Compound  Space group  Theory  Result
AgRbF3  I4/mcm, No. 140  HSE06 with spin–orbit coupling  ni at room temperature 1.1e+21 per cm³; ni at 600 K 1.2e+21 per cm³; ni at 900 K 1.2e+21 per cm³
GaAuHf  P-6m2, No. 187  HSE06 with spin–orbit coupling  ni at room temperature 9.1e+20 per cm³; ni at 600 K 9.4e+20 per cm³; ni at 900 K 1e+21 per cm³
Ge2As2Te5  P-3m1, No. 164  HSE06 with spin–orbit coupling  ni at room temperature 8.5e+15 per cm³; ni at 600 K 1.6e+18 per cm³; ni at 900 K 1.4e+19 per cm³
GaCdAsS  R3m, No. 160  HSE06 with spin–orbit coupling  ni at 900 K 3.6e+15 per cm³